the reaction Cu(hfac)* → Cu(CF3C(O)CC(CF3)O)* + H* on Al/Cu-terminated η2-CuAl(001) (axes b < c < a), hfac: hexafluoroacetylacetonate by harmonic transition-state theory on rev-vdW-DF2 (remark: this method missed its lab check on barriers; the barrier may be too low, as DFT didn't follow the whole path; a much lower path may exist) => log10 of the forward rate constant in s⁻¹ (200 °C) -2.9, log10 of the forward rate constant in s⁻¹ (300 °C) 0.0, log10 of the forward rate constant in s⁻¹ (400 °C) 2.1, log10 of the backward rate constant in s⁻¹ (300 °C, per site at unit coverages) 6.9
pristine tantalum (110) substrate, Cl atom (in BCl2; bonded to B, and to 3 Ta of the surface) of the adsorbed product of the step BCl3 → BCl2* + Cl*, coverage 0.81 per nm² by r2SCAN ΔSCF on r2SCAN+rVV10 geometries (remark: not checked against measurements; the product may have lower forms) => core-level Cl 2p3/2 binding-energy shift (relative to Cl bonded to B in gaseous BCl3, after adding the adsorbate-free surface's work function) -1.79 eV, initial-state part of the Cl 2p3/2 shift (relative to Cl bonded to B in gaseous BCl3, after adding the adsorbate-free surface's work function) 1.66 eV, final-state (screening) part of the Cl 2p3/2 shift (relative to Cl bonded to B in gaseous BCl3, after adding the adsorbate-free surface's work function) -3.45 eV
Al diffusion within the Σ5 symmetric tilt grain boundary with (210) boundary plane and [001] tilt axis in fcc Ir by PBEsol (remark: the same calculation in r2SCAN missed its lab check) => activation energy including any defect formation (along [001]) 2.66 eV, activation energy including any defect formation (along [1-20]) 3.42 eV, activation energy in the easiest direction minus the bulk's -1.79 eV, activation energy in the easiest direction minus the bulk's, plus the segregation energy -2.25 eV
gaseous AgCp, name: (cyclopentadienyl)silver by binary-encounter-Bethe (BEB) theory on G0W0 levels//ωB97X-D3(BJ) (remark: not checked against measurements) => total electron-impact ionization cross section at 8 eV 0.272 Å², total electron-impact ionization cross section at 10 eV 1.34 Å², total electron-impact ionization cross section at 12 eV 2.31 Å², total electron-impact ionization cross section at 15 eV 4.76 Å², total electron-impact ionization cross section at 20 eV 8.75 Å², total electron-impact ionization cross section at 30 eV 14.2 Å²
rutile TiO2 (P42/mnm, No. 136), Au_Ti defect, net spin 1 μB at charge 0 and 0 μB at charge -1, in a metastable form at charge 0 and -1 by HISS (remark: one charge is never the lowest (negative U); depends on the cell's size; the host also self-traps holes; a lower state was found; such values missed their lab check) => emission width at 0 K (hole capture at charge -1) 0.61 eV
rearranged form of bare C54-TiSi2(001), after adsorbing 11.5 I per nm², 1.57 nm² cell by r2SCAN+rVV10 (remark: a rebuilt layer, which a real surface needn't reach; from a provisional projection) => mean I-Si ICOHP (added I bonded to 1 Si) -5.02 eV, mean I-Si bond order ICOBI (added I bonded to 1 Si) 0.89
aqueous HF2⁻ + ScCl2(H2O)-OSc(OH)2(H2O) (Sc2O3 cluster model), fourth transition state of Sc-O bond cleavage, 3 further explicit waters, etchant at 1 mol/L, a path on which the metal first binds the new group; at this point: Sc-O breaks by ωB97M-V/SMD//B3LYP-D4 => Sc-O Wiberg bond order (bond to the leaving group) 0.04, intrinsic atomic orbital charge on the central Sc 1.25 e, intrinsic atomic orbital charge on the leaving O -0.71 e
AlHF2 + SiH4 → AlH2F + SiH3F (gas-phase ligand exchange) by transition-state theory with Eckart tunneling on CCSD(T)//ωB97X-D3(BJ) (remark: not checked against measurements) => log10 of the rate constant in cm³ molecule⁻¹ s⁻¹ (100 °C, high-pressure limit) -21.3, log10 of the rate constant in cm³ molecule⁻¹ s⁻¹ (200 °C, high-pressure limit) -19.5, log10 of the rate constant in cm³ molecule⁻¹ s⁻¹ (300 °C, high-pressure limit) -18.3, log10 of the rate constant in cm³ molecule⁻¹ s⁻¹ (400 °C, high-pressure limit) -17.5
α-AlF3(01-12) at its sixfold site, reaction Al* + 3 F* + 2 CF3COOH(g) → Al vacancy + AlF(CF3COO)2(g) + 2 HF(g) at a top Al atom (originally bonded to 6 F), 1.92 nm² cell by HSE06-D3(BJ)//r2SCAN+rVV10 (remark: r2SCAN+rVV10 missed its lab check on which materials etch) => overall reaction energy per atom removed 5.23 eV
ordered Hf0.5Zr0.5O2 (Pc, No. 7), (Mg_Hf + V_O) complex, polar orthorhombic phase, Hf and Zr in alternate (001) planes, charge -1, spin 1/2, on the O site with 2 Hf and 1 Zr at a mean 2.11 Å, about C1 symmetry, nucleus: Mg with 5 O at 2.09 to 2.19 Å, part of the defect, 3.97 Å from the atom with the most spin by DD-PBE0 on HSE06 geometries (remark: the isotropic part lacks core polarization) => isotropic ²⁵Mg hyperfine coupling a -11.1 MHz, axial ²⁵Mg hyperfine coupling b (A∥ = a + 2b) -0.79 MHz
polar orthorhombic HfO2 (Pca21, No. 29), (Sc_Hf + Sc_Hf) complex, in its lowest form at each charge by HSE06 (remark: the pair may not be bound; not checked against measurements) => change in formation energy at a hydrostatic volume change of -1.5% (charge -2, Fermi level at the valence band top) 47 meV, change in formation energy at a hydrostatic volume change of +1.5% (charge -2, Fermi level at the valence band top) -44 meV, change in formation energy at -2% biaxial strain in the (001) plane (charge -2, Fermi level at the valence band top) -30 meV, change in formation energy at +2% biaxial strain in the (001) plane (charge -2, Fermi level at the valence band top) -48 meV, change in formation energy at -1% strain under uniaxial stress along [100] (charge -2, Fermi level at the valence band top) -41 meV, change in formation energy at +1% strain under uniaxial stress along [100] (charge -2, Fermi level at the valence band top) 36 meV
dissociation of adsorbed HCOOH into adsorbed HCOO and H on Cl-precovered Ru(0001) (5.9 Cl atoms per nm²), 1.02 nm² cell by rev-vdW-DF2 => O-H distance in the transition state (breaking bond) 1.48 Å, magnitude of the transition state's imaginary frequency (rigid slab) 829 cm-1, net Bader charge on the adsorbate in the transition state -0.43 e, zero-point correction to the forward barrier -0.20 eV
4H-SiC, (S_C + V_C) complex, 4H polytype, charge +1, spin 1/2, on the hexagonal site of C and the quasi-cubic site of C, about Cs symmetry, nucleus: Si with 3 C at 1.88 to 1.91 Å, with the most spin, mean of 2 alike by r2SCAN on HSE06 geometries (remark: the isotropic part lacks core polarization) => isotropic ²⁹Si hyperfine coupling a -239 MHz, axial ²⁹Si hyperfine coupling b (A∥ = a + 2b) -28.8 MHz
gas-phase dissociative electron attachment e⁻ + SiEt(NMe2)2 → Si(NMe2)2 + C2H5⁻ by CCSD(T)//ωB97X-D3(BJ) (remark: not checked against measurements) => thermochemical threshold energy at 0 K 1.78 eV
α-Al2O3 (R-3c, No. 167), (Y_Al + Zn_Al) complex, charge 0, spin 1/2, about C1 symmetry, nucleus: Al with 6 O at 1.85 to 1.96 Å, 1.92 Å from the atom with the most spin by HSE06 (remark: the isotropic part lacks core polarization) => isotropic ²⁷Al hyperfine coupling a -16.6 MHz, axial ²⁷Al hyperfine coupling b (A∥ = a + 2b) 1.34 MHz
dissociation of adsorbed MoOCl4 into adsorbed MoOCl3 and Cl on Al-precovered Mo(110) (14.3 Al atoms per nm²), 1.12 nm² cell by harmonic transition-state theory on RPBE//rev-vdW-DF2 (remark: it may split as it lands; may be too fast, as any rise to the separated fragments isn't counted) => log10 of the forward rate constant in s⁻¹ (200 °C) 9.6, log10 of the forward rate constant in s⁻¹ (300 °C) 10.1, log10 of the forward rate constant in s⁻¹ (400 °C) 10.4